Computed values

tetragonal Hf3GeO8 (P-4m2) / GGA-PBEsol / ΔHf -2.94 eV atom⁻¹